Calculated properties

| Formula | Space group | Method | per-atom electron population of the occupied Al(3p) states | Normalized first moment of the occupied Al 3p projected density of states about the VBM [eV] | per-atom electron population of the occupied Sn(5s) states | Normalized first moment of the occupied Sn 5s projected density of states about the VBM [eV] | per-atom electron population of the occupied Sn(5p) states | Normalized first moment of the occupied Sn 5p projected density of states about the VBM [eV] |
|---|---|---|---|---|---|---|---|---|
| AlSnF5 | Immm | r²SCAN | 0.5 | -5.31 | 1.9 | -3.01 | 0.6 | -5.03 |